According to DFT-HSE06, CsNb2Cl7 [Fdd2] has a highest magnetic moment on any atom of 0.82 μB and a μ0M of 0.00 T.